According to r2SCAN, monoclinic Cu2SiS3 (remark: signs depend on the cell's orientation) has an electro-optic coefficient r53 of -1.21 pm/V, an electro-optic coefficient r13 of 0.69 pm/V, an electro-optic coefficient r21 of -0.49 pm/V and an electro-optic coefficient r62 of 0.31 pm/V. According to r2SCAN, phenacite-type WLi2O4 has a per-axis rms displacement of Li atoms from equilibrium at 0 K of 0.083 angstrom, a per-axis rms displacement of W atoms from equilibrium at 0 K of 0.034 angstrom and a per-axis rms displacement of O atoms from equilibrium at 0 K of 0.063 angstrom.